thermal ALD recipe for ruthenium on Ru(0001) with 1,1'-dimethylruthenocene dosed before NH$_{3}$, doses: 10 Pa for 2 s then 100 Pa for 10 s, with 5 s purges / a mean-field microkinetic model on r²SCAN+rVV10//rev-vdW-DF2 (worse than guessing on published processes) (remark: this model missed its lab check; the model has no sink for the precursor's carbon, so any that stays limits growth; no growth of Ru, with solid C favoured; that may be false, as this functional puts deposition too far uphill) / net Ru growth per cycle (100 °C): 0.00 atoms/nm² / net Ru growth per cycle (200 °C): 0.00 atoms/nm² / net Ru growth per cycle (300 °C): 0.00 atoms/nm²